- clean aluminum (111) surface, ordered monolayer of the phosphonic acid C11H26NO3P (R-PO(OH)2 → RPO3H* + ½ H2, R = 11-aminoundecyl), 4.15 molecules/nm², 2 per cell: rev-vdW-DF2 (remark: this kind of calculation missed its lab check) monolayer thickness (top atom of the uncoated surface to top atom of the molecules, excluding H) 14.0 angstrom